Simulation summary

With r2SCAN+rVV10, we obtain for the etch step (*Ge)2(*GeH)Ge(OH) + H2O(g) + NH3(g) → (*Ge)(*GeH)Ge(OH)2 + *GeH + NH3(g) (H2O breaking the Ge-Ge back bond, with NH3 as the proton's relay) on hydrogen-passivated Ge(100)-2×1 surface with one hydrogen atom on each dimer atom (simulation box with 1.28 nm² in-plane area) a Ge-O distance at the transition state (a bond that the reaction forms) of 1.83 Å, a N-H distance at the transition state (a bond that the reaction forms) of 1.02 Å, a Ge-H distance at the transition state (a bond that the reaction forms) of 1.71 Å, an oxygen–hydrogen separation in the transition state for the bond that breaks of 1.93 Å, a nitrogen–hydrogen separation in the transition state for the bond that breaks of 1.51 Å and a TS bond distance of the Ge–Ge bond cleaved in the reaction of 3.46 Å.